DFT results

HSE06 predicts that Ba3PaV2O9 (Cm) has a maximum magnitude of the atomic-sphere moment μ(V) of 1.49 Bohr magnetons.
HSE06 gives Ag2 Cs1 F8 Hf1 (C2/m, no. 12) a maximum magnitude of the atomic-sphere moment μ(Ag) of 0.30 Bohr magnetons and a maximum magnitude of the atomic-sphere moment μ(F) of 0.16 Bohr magnetons.